| Formula | Symmetry | Case | Functional | Density of states N(E) averaged over approximately E_F ± 0.2 eV [states/eV per atom] | Spin polarization ratio near the Fermi energy [%] | Maximum site-projected spin moment [μB] |
|---|---|---|---|---|---|---|
| FePdZr2 | P4/mmm, no. 123 | (110) surface plane, 9.0 Å thick | v2-sregTM | 0.818 | 11.20 | 1.447 |
| FeIr2Ni | I-4m2, no. 119 | (100) surface plane, 5.5 Å thick | HSE06 | 0.401 | -22.40 | 3.556 |